r2SCAN gives the (010) facet of Ti2HfN3 [Immm] a specific surface energy of 1.54 J/m^2.